Calculations on the reaction HfCp2Me2 → Hf(C5H5)Me2* + C5H5* (HfCp2Me2 = bis(cyclopentadienyl)dimethylhafnium) on clean platinum (111) surface (1.07 nm² of surface per supercell) with r2SCAN+rVV10 (remark: its electronic state is in doubt) yield a Bader atomic charge of the Pt atom taking part in the reaction, at the transition state of 0.04 e and a Bader atomic charge of the Hf atom taking part in the reaction, at the transition state of 2.13 e.